Simulation summary

formula  space group  case  method  remark  result  expt.
gas-phase dissociation TaCl5(NHMe2) → TaCl5 + HNMe2  -  -  B2GP-PLYP-D3(BJ)//ωB97X-D3(BJ)  not checked against measurements  bond dissociation energy at 0 K 1.43 eV  -
ordered Hf₀.₅Zr₀.₅O₂  #2  Ga_Zr defect, atomically ordered alloy  r²SCAN with HSE06 band edges  a charge may not be stable; the carriers may be the host's own; this method missed its lab check  q_min (lowest stable charge state) -3 e  -
cobalt disilicide  #225  (110) face  optB88-vdW//rev-vdW-DF2  not checked against measurements  vacuum work function 5.12 eV  CoSi2 (Fm-3m): work function 4.62 eV (polycrystal)
aqueous conversion of [In(C3H6NO2)(H2O)4]²⁺ (octahedral, singlet, ligand bound by 1 amine N and 1 carboxyl O) to [In(C3H7NO2)(OH)(H2O)5]²⁺ (pentagonal bipyramidal, singlet, ligand bound by 1 carboxyl O, protonated at amine N)  -  balanced by liquid water; ligand, in any protonation state: L-alaninate  PBE0-D3(BJ)/SMD//B3LYP-D4 with no outer waters  not checked against measurements  ΔG° at 25 °C 33.1 kJ mol⁻¹  -
gas-phase reaction GeMe3(NiPr2) → GeHMe3 + iPrN=CMe2  -  -  PBE0-D3(BJ)  not checked against measurements  heat of reaction at 298 K (ΔH, negative if exothermic) 71.9 kJ mol⁻¹; entropy of reaction, ΔS_rxn (T = 298 K, P = 1 bar) 192 J/(mol K)  -
Al substituting for Cu at the (112)[1-10] symmetric tilt grain boundary in θ-CuAl2  -  one antisite atom per 0.83 nm²  RPBE  not checked against measurements; the fracture surfaces are metastable  Rice-Wang change in reversible work of separation per antisite atom (negative if embrittling), antisite atom at its energetically preferred site on either cleaved surface -0.35 eV  -
pair of hydrogen atoms in a single oxygen vacancy in a-InGaZnO₄ at a low density of 4.75 g/cm³  -  avg. over sites  HSE06 (relaxed in HSE06)  a learned potential made the glass; not checked against measurements  H incorporation energy per atom in the vacancy, referenced to H₂ gas, charge 0 when empty and 0 when filled, Fermi level at the CBM (negative is favorable) 0.13 eV; H incorporation energy per atom in the vacancy, referenced to H₂ gas, charge +2 when empty and 0 when filled, Fermi level at the CBM (negative is favorable) -0.33 eV  -
the aqueous oxidation of the Si-Ge bond of Si(OH)3-GeH3 (a cluster model of SiGe) by H2O2  -  3 further explicit waters, etchant at 1 mol/L, multistep oxidation  LC-ωPBE-D3(BJ)/SMD//B3LYP-D4  this method missed its lab check; the change with temperature is unreliable; ωB97M-V's barriers for Ge and SiGe are far above those from measured etch rates  base-10 logarithm of the per-bond Eyring rate in s⁻¹ at 80 °C and an etchant concentration of 1 mol L⁻¹ -5.7  -
solution reaction HCl + Si(OH)₃(N(SiH₃)₂) → SiCl(OH)₃ + SiH₃(NHSiH₃) (solvent: water)  -  1 M undissociated species in pure water, implicit solvent only  ωB97M-V/C-PCM//B3LYP-D4  checked against only a few measurements  reaction Gibbs energy ΔrG at 25 °C -26.8 kJ mol⁻¹  -
Hf₂Si₂O₅N₂ glass  -  reaction Si-N + NH3 → Si-NH2 + H-N of one molecule with one Si-N bond, one typical site, r(Si–N) = 1.7 Å, CN of attacked Si = 2 O + 2 N, CN of leaving N = 3 Si, θ(Si–N–Si) = 122°, 123° from the reacting bond  transition-state theory on r²SCAN+rVV10  not checked against measurements; a learned potential made the glass; other bonds change too; may be several orders of magnitude too high; the search is unsure in glasses with a metal; rough, as the saddle's unstable mode wasn't resolved; the attacked bond doesn't fully break; a higher saddle may lie on the way; no tunnelling or back reaction  log10 per-bond rate (s⁻¹, equilibrated with 1 bar of gas, 25 °C) -48.0  -
Mo2 adsorbed on the α-cristobalite SiO₂(101) surface with 4.9 Si-H groups per nm²  -  most favorable adsorption geometry found, cluster unreacted with the surface  PBEsol  the same calculation in r2SCAN+rVV10 missed its lab check; rests on an intact structure that is metastable against reacting with the surface  energy per atom to break the cluster up completely into isolated adatoms on the surface 2.36 eV; E_(N−1) + E1 − EN (adsorbed clusters and isolated adatom) 4.73 eV; excess energy per atom relative to the bulk metal 4.63 eV; per-atom atomisation energy of the adsorbed cluster into gas-phase atoms, leaving the clean slab 2.49 eV  -
hydroxylated wurtzite ZnO(0001) surface with 5.6 OH per nm² in bridge sites  -  Hf atom (in C6H18HfN3; bonded to 3 N, and to 2 O of the surface) of the adsorbed product of the step O-H* + Hf(NMe2)4 → O-Hf(NMe2)3* + HNMe2, surface coverage 0.92 nm⁻²  r²SCAN ΔSCF on r²SCAN+rVV10 geometries  not checked against measurements; the slab has an unscreened polarization field; the product may have lower forms; less sure for a transition metal in a compound  Hf 4f7/2 binding energy shift relative to Hf bonded to 4 N in gas-phase Hf(NMe2)4 -1.66 eV; initial-state part of the Hf 4f7/2 shift (relative to Hf bonded to 4 N in gaseous Hf(NMe2)4) -0.85 eV; final-state (screening) part of the Hf 4f7/2 shift (relative to Hf bonded to 4 N in gaseous Hf(NMe2)4) -0.81 eV  -
removal of one bromine atom from an isolated SbH₂Br molecule to leave SbH₂  -  -  CCSD(T)//ωB97X-D3(BJ)  not checked against measurements  bond dissociation energy at 0 K 2.63 eV  -
platinum dialuminide  #225  V_Al–C complex, C coordinated by 4 Al and 1 Pt, host Pt displaced from the lattice sites  r2SCAN  -  net Bader charge of carbon -2.38 e; C Bader volume 18.4 Å^3  -
a-In–Ga–Zn–O with cation ratio In:Ga:Zn = 4:1:1  -  In atom (bonded to 5 O; 3.50 Å from the defect) at an O vacancy holding one H (charge +1; as H on metal; the missing O was bonded to 4 In; nearest metals In at 2.0 Å, In at 2.1 Å, In at 2.2 Å, In at 2.8 Å and In at 3.7 Å)  r2SCAN  not checked against measurements; a learned potential made the glass; without the cell's charged background, about 0.2 eV higher per unit of positive charge; with the core hole its sign may differ  initial-state chemical shift of the In 1s binding energy from its mean in the defect-free film -0.21 eV; initial-state indium 1s core-electron binding energy minus that of the same atom without the defect 0.16 eV  -
a-In–Ga–Zn–O with cation ratio In:Ga:Zn = 2:1:2  -  O atom (neighbours Zn at 1.95 Å (which has 4 O), In at 2.08 Å (5 O), Ga at 2.15 Å (5 O), Zn at 2.18 Å (5 O)), defect-free, melt-quenched sample 2, broadened by 1 eV, energy scale aligned to the experimental peak of ZnO  LAK with a full core hole on r²SCAN geometries  such values missed their lab check; a learned potential made the glass  leading-edge position of the O K-edge XAS at σ_abs = 0.25 Mb 531.24 eV; center of mass of the O K-edge XAS spectrum between 528 and 548 eV 538.56 eV; energy position of peak 1 of 4 in the O K-edge X-ray absorption near-edge structure 534.8 eV; O K-edge photoabsorption peak location (no. 2 of 4) 537.1 eV; O K-edge absorption peak energy (3rd of 4 peaks) 540.4 eV; location of the 4th of 4 maxima in the O K-edge absorption cross-section 545.3 eV  -